First-principles data

Ge4 S1 Se2 Te1 in Pm; r2SCAN+rVV10; mean atomic volume 24.3 Å³ per atom
La3 N6 W2(101) surface in I4/mmm, film 3.9 angstroms in thickness; r2SCAN+SOC (remark: doubtful: it includes the strain energy of another functional's geometry); surface energy 1.44 J/m^2
PtTeCl2 in P21/m, Bi substituting for Pt, 1 in 8; vdW-DF-cx; M$_{tot}$ per cell 1 μB; highest spin magnetic moment among all atomic sites 0.515 μB
Au1 Nb1 Ru1 in Cmcm, neutral gold on the niobium site, 36-atom host supercell, chemical potentials taken from the elemental phases; PBEsol; E$_{form}$ 0.90 eV